Simulation summary

Formula, Symmetry, Theory, Remark, Volume per atom [Å^3/atom]
Zr-Cr-Mn-Fe compound Zr₂CrMn₂Fe, #12, DFT (PBEsol), doubtful, 14.0